DFT results

Cu2C2N2SeS in Cm by HSE06 => mixing enthalpy with respect to P63mc CuCNS and P63mc CuCNSe 2.001 meV per atom